First-principles data

HSE06 gives BeCdSe2 (space group #115) (+1% biaxial strain parallel to (001), zero out-of-plane strain) a calculated smallest direct gap of 2.449 eV.
HSE06 predicts that YLu2ScO6 (space group #1) has a calculated smallest direct gap of 6.082 eV.
PBEsol predicts that RbAlIn2Cl6 (space group #146) has a calculated smallest direct gap of 3.432 eV.
ωB97X gives Sr4S3Se (space group Pm-3m) a calculated smallest direct gap of 7.925 eV.